Simulation summary

According to HSE06 ΔSCF on r2SCAN geometries, an In atom (neighbours O at 2.12, 2.14, 2.16, 2.17 and 2.17 Å; nearest metal In at 3.02 Å) in amorphous InGaZnO4 (cooled at 270 K/ps) (defect-free, quenched sample 2) (remark: not checked against measurements; a learned potential made the glass) has an In 3d BE shift vs. mean In BE of the defect-free film of 0.23 eV.